Computed values

[r²SCAN] CdIn2GeN4 (I-42m): enthalpy of formation = -0.09 eV/atom
[r2SCAN+U] tarapacaite (potassium chromate(VI)), NSP calculation: enthalpy of formation = -2.08 eV/atom; vs measured: K2CrO4 (Pnma): formation enthalpy = -333.4 kcal/mol (291 K)